compound & space group & theory & remark & cell parameter along the b axis [Å] \\
\hline
LiS (dilithium disulfide) & P-1 & DFT-HSE06 & doubtful: two programs disagree under PBEsol & 4.271 \\
AlWN3 & Ama2 & DFT-r2SCAN & doubtful: two programs disagree under PBEsol & 15.19 \\